Cleavage on the (101) plane of vanadium trialuminide (I4/mmm, tetragonal) (D022 structure) was studied in DFT-r2SCAN (remark: this method missed its lab check; r2SCAN probably overstates the clean faces' magnetism; leaves out plastic flow and lattice trapping), where its ideally brittle (Griffith) mode I toughness, minimised over crack front orientation equals 0.98 MPa m^0.5 and its maximum Griffith mode-I fracture toughness over crack-front directions equals 1.00 MPa m^0.5.

Within DFT-r2SCAN, cleavage on the (100) plane of Rh<sub>2</sub>Si (Pnma, orthorhombic) (Co2Si-type structure, axes b < a < c) (remark: this method missed its lab check; leaves out plastic flow and lattice trapping) is found to have an ideally brittle (Griffith) mode I toughness, minimised over crack front orientation of 0.88 MPa m^0.5 and a maximum Griffith mode-I fracture toughness over crack-front directions of 1.02 MPa m^0.5.